DFT-r2SCAN gives O interstitial in a TaN(001)/amorphous HfO₂/TaN(001) stack (3.3 Å inside the electrode from interface 1, 8.0×10¹³ per cm²) (remark: one site in one model; includes a wider rearrangement of the stack; only its sign was checked against measurements) a ΔΦB,n (> 0 when the effective work function increases) of 0.05 eV. LAK predicts that Al on Pt's site in a stack of monoclinic HfO2(010) between Pt(111) electrodes (in the electrode's outer plane at interface 1, at a site bonded to 1 O + 9 Pt, 9.4×10¹³ per cm²) (remark: one site in one model; run without spin; only its sign was checked against measurements) has a ΔΦB,n (> 0 when the effective work function increases) of -0.02 eV. LAK predicts that Mg substituting for Hf in a TiN(001)/monoclinic HfO₂(010)/TiN(001) stack carrying 3.7 extra O atoms per nm² (3.2 Å from the electrode's outer plane at interface 1, in the monoclinic HfO2, at a site bonded to 6 O, 9.4×10¹³ per cm²) (remark: one site in one model; only its sign was checked against measurements) has a ΔΦB,n (> 0 when the effective work function increases) of 0.22 eV. DFT-HSE06 predicts that Al in place of Mo in the Mo(110)/Al₂O₃ (amorphous)/Mo(110) heterostructure with a surplus of 6.2 O per nm² (1.0 Å from the electrode's outer plane at interface 1, at a site bonded to 6 Mo + 3 O, 8.9×10¹³ per cm²) (remark: one site in one model; only its sign was checked against measurements) has a ΔΦB,n (> 0 when the effective work function increases) of -0.05 eV. LAK gives F on O's site in a stack of orthorhombic Hf0.5Zr0.5O2 between TiN(111) electrodes (1.1 Å from the electrode's outer plane at interface 1, at a site bonded to 3 Ti + 1 Zr, 6.3×10¹³ per cm²) (remark: one site in one model; includes another atom's leaving its site; the oxide holds a little charge at the Fermi level; only its sign was checked against measurements) a ΔΦB,n (> 0 when the effective work function increases) of 0.00 eV. DFT-HSE06 predicts that a vacancy on an N site in a TiN(001)/a-Ta₂O₅/TiN(001) stack enriched by 5.2 O atoms per square nanometre (4.3 Å inside the electrode from interface 1, at a site bonded to 6 Ti, 8.6×10¹³ per cm²) (remark: one site in one model; only its sign was checked against measurements) has a ΔΦB,n (> 0 when the effective work function increases) of 0.06 eV. DFT-PBEsol gives O interstitial in a Ti₃AlC(001)/amorphous HfO₂/Ti₃AlC(001) stack (1.8 Å from the electrode's outer plane at interface 2, 7.2×10¹³ per cm²) (remark: one site in one model; the oxide holds a little charge at the Fermi level; only its sign was checked against measurements) a ΔΦB,n (> 0 when the effective work function increases) of 0.09 eV. DFT-r2SCAN predicts that O-vacancy defect in a sandwich of Ru(0001), amorphous Al₂O₃ and Ru(0001) (2.1 Å from the electrode's outer plane at interface 1, at a site bonded to 2 Al + 1 Ru, 10.5×10¹³ per cm²) (remark: one site in one model; only its sign was checked against measurements) has a ΔΦB,n (> 0 when the effective work function increases) of -0.50 eV. DFT-r2SCAN predicts that a Ru vacancy in a stack of amorphous SiO2 between Ru(0001) electrodes with 1.1 more O per nm² (4.2 Å inside the electrode from interface 1, at a site bonded to 12 Ru, 10.5×10¹³ per cm²) (remark: one site in one model; only its sign was checked against measurements) has a ΔΦB,n (> 0 when the effective work function increases) of 0.00 eV. DFT-r2SCAN gives La_Zr in a stack of (010)-oriented m-ZrO₂ between (001)-oriented TiN electrodes (2.7 Å from the electrode's outer plane at interface 1, at a site bonded to 1 N + 6 O, 9.2×10¹³ per cm²) (remark: one site in one model; only its sign was checked against measurements) a ΔΦB,n (> 0 when the effective work function increases) of 0.02 eV. DFT-HSE06 gives a W vacancy in a stack of amorphous Al2O3 between W(110) electrodes with 6.2 more O per nm² (in the electrode's outer plane at interface 1, at a site bonded to 2 O + 6 W, 8.8×10¹³ per cm²) (remark: one site in one model; includes a wider rearrangement of the stack; only its sign was checked against measurements) a ΔΦB,n (> 0 when the effective work function increases) of 0.36 eV. DFT-PBEsol gives interstitial N in a stack of monoclinic HfO2(010) between W(110) electrodes (1.3 Å from the electrode's outer plane at interface 1, 9.4×10¹³ per cm²) (remark: one site in one model; only its sign was checked against measurements) a ΔΦB,n (> 0 when the effective work function increases) of 0.10 eV.